First-principles data

AlInN2(010) [wurtzite (10-10)] on AlGa3N4(010) [wurtzite (11-20)] by r2SCAN+rVV10 => work of separation 1.90 J/m², shortest distance across 1.58 Å, interface dipole -0.21 eV